DFT results

OFR2 run on Pt8Au [I4/mmm], neutral N interstitial, 27-atom cell, Pt-rich (remark: doubtful: it includes the strain energy of another functional's geometry) finished: defect formation energy = 2.32 eV
AM05 run on NaBiZr2O6 [C2/m], Na(i)^0, relative to the pure elements, supercell of 30 atoms (remark: doubtful: it includes the strain energy of another functional's geometry) finished: defect formation energy = 0.36 eV
GGA-PBEsol run on ScZrZn2 [P4/mmm], v(Sc)^0, relative to the pure elements, supercell of 32 atoms (remark: doubtful) finished: defect formation energy = 2.37 eV
r2SCAN+D3(BJ)-ATM run on Mg2Ru2P [C2/m], neutral O interstitial, 30-atom cell, from the pure elements finished: defect formation energy = -2.34 eV
GGA-PBEsol run on MgZn7S5Se3 [Cm], v(S)^0 (site 5 of 5), relative to the pure elements, supercell of 32 atoms finished: defect formation energy = 3.66 eV
r²SCAN run on Nb8Pd [I4/mmm], v(Nb)^0 (14-fold site), 27-atom cell, Pd-rich growth conditions finished: defect formation energy = 3.04 eV
optB86b-vdW run on Ca3YAu4 [Im-3m], O(i)^0, relative to the pure elements, supercell of 32 atoms (remark: doubtful: it includes the strain energy of another functional's geometry) finished: defect formation energy = -3.57 eV
GGA-PBEsol run on SrZn2F6 [C2/m], Cu(i)^0, relative to the pure elements, supercell of 36 atoms finished: defect formation energy = 3.77 eV
rVV10 run on Zr2Sn3S5Se5 [P3m1], v(Zr)^0 (next to 3 S and 3 Se), relative to the pure elements, supercell of 45 atoms finished: defect formation energy = 6.36 eV
GGA-PBEsol run on RhPt [P4/nmm], Rh(Pt)^0, 32-atom cell, Rh-rich growth conditions finished: defect formation energy = -0.04 eV
GGA-PBEsol run on ScGa3Al2N6 [R3], Ga(i)^0, relative to the pure elements, supercell of 48 atoms finished: defect formation energy = 6.99 eV
MACE-MPA-0 (machine-learned potential) run on AuAg14Zn [Amm2], Au(Ag)^0 (site 6 of 7), relative to the pure elements, supercell of 32 atoms finished: defect formation energy = -0.16 eV
rVV10 run on Hf3Zr2S9Se [P3m1], v(Zr)^0 (site 2 of 2), relative to the pure elements, supercell of 45 atoms finished: defect formation energy = 7.04 eV
HSE run on Sc2HfB6 [P6/mmm], B(i)^0, relative to the pure elements, supercell of 27 atoms (remark: doubtful: it includes the strain energy of another functional's geometry) finished: defect formation energy = 4.24 eV
DFT-LDA run on IrCoNi4Al6 [I4mm], Co(Ni)^0 (site 1 of 4), relative to the pure elements, supercell of 24 atoms (remark: doubtful: it includes the strain energy of another functional's geometry) finished: defect formation energy = 0.13 eV
HSE run on ordered BeSe0.5Te0.5 [P-4m2], O(i)^0, relative to the pure elements, supercell of 32 atoms (remark: doubtful: it includes the strain energy of another functional's geometry) finished: defect formation energy = -0.76 eV
r2SCAN+D3(BJ) run on Ca3Sb2S4Te2 [C2/m], H(i)^0, relative to the pure elements, supercell of 33 atoms finished: defect formation energy = 1.74 eV
r²SCAN run on Y2In3Al3N8 [P-4], In(Al)^0 (site 1 of 2), relative to the pure elements, supercell of 32 atoms finished: defect formation energy = 3.10 eV
HSE run on Zr2WMoC4 [P2/m], v(C)^0 (next to 1 Mo, 2 W and 3 Zr), relative to the pure elements, supercell of 32 atoms (remark: doubtful: it includes the strain energy of another functional's geometry) finished: defect formation energy = 0.03 eV
AM05 run on KLaO2 [P6_3/mmc], v(K)^0, relative to the pure elements, supercell of 32 atoms (remark: doubtful: it includes the strain energy of another functional's geometry) finished: defect formation energy = 3.09 eV
PET-OMAD-S (machine-learned potential) run on Sn3PtS6Te2 [Cm], neutral Te vacancy (next to 1 Pt and 2 Sn), 24-atom cell, from the pure elements finished: defect formation energy = 0.90 eV
GGA-PBEsol run on SrRuIrGa2 [I-4m2], Ga(Ru)^0, relative to the pure elements, supercell of 25 atoms finished: defect formation energy = -0.69 eV
rVV10 run on NbW2S3Se3 [P3m1], v(S)^0 (site 3 of 3), relative to the pure elements, supercell of 36 atoms finished: defect formation energy = 3.61 eV
GGA-PBEsol run on Pb3SSeTe [P3m1], v(Te)^0 (site 1 of 2), relative to the pure elements, supercell of 36 atoms finished: defect formation energy = 1.93 eV
HSE run on Sr2Zn4InAl3 [P-4m2], neutral Al interstitial, 30-atom cell, from the pure elements (remark: doubtful: it includes the strain energy of another functional's geometry) finished: defect formation energy = 1.44 eV
MS0 run on W3B2 [P4/mbm], v(W)^0 (4-fold site), 30-atom cell, W-rich growth conditions (remark: doubtful: it includes the strain energy of another functional's geometry) finished: defect formation energy = 1.24 eV
r²SCAN run on SrHfB2C2 [P-3m1], neutral C vacancy, 24-atom cell, from the pure elements finished: defect formation energy = 3.16 eV
r2SCAN-L run on La2IrPd3Ga4 [P-4m2], Pd(La)^0, relative to the pure elements, supercell of 30 atoms (remark: doubtful: it includes the strain energy of another functional's geometry) finished: defect formation energy = 2.76 eV
r2SCAN+SOC run on Mg2Y2Cu [C2/c], Cu(Y)^0, relative to the pure elements, supercell of 30 atoms (remark: doubtful: it includes the strain energy of another functional's geometry) finished: defect formation energy = 1.12 eV
r²SCAN run on ordered Mg2.5Zn0.5In [C2/m], Zn(In)^0, relative to the pure elements, supercell of 32 atoms finished: defect formation energy = 0.25 eV
r²SCAN run on K2Sc2Bi2Se [I4/mmm], v(Se)^0, relative to the pure elements, supercell of 35 atoms finished: defect formation energy = 3.72 eV
r²SCAN run on YPd2Al3 [P6/mmm], v(Pd)^0, relative to the pure elements, supercell of 54 atoms finished: defect formation energy = 2.54 eV